Formula; Case; Theory; Zero-point correction to the activation barrier (from the adsorbed state) [eV]; Zero-point correction to the transition-state energy (relative to the separated reactants) [eV]; Zero-point correction to the adsorption energy before reaction [eV]; Zero-point correction to the reaction energy (from the separated reactants to the product) [eV]
α-cristobalite SiO2(101) surface with a coverage of 4.9 Cl/nm²; "etch step (*O)2SiCl2 + HF(g) → (*O)SiCl2F + *OH (HF breaking the Si-O back bond; once the site has reacted with 1 HCl), 1.63 nm² cell"; r2SCAN+rVV10; -0.04; 0.02; 0.06; 0.10